DFT results

formula  symmetry  method  energy of formation [eV/atom]
Ga2Ta2V  No. 127  r2SCAN  -0.27